## tetragonal ReNiZn4Cd2 in P4/mmm, no. 123
MACE-MPA-0 (machine-learned potential) results
formation energy per atom: 0.17 eV/atom

## monoclinic Cu2HgSiSSe3 in Cm, no. 8
LMBJ results
electron effective mass m*: 0.16 m0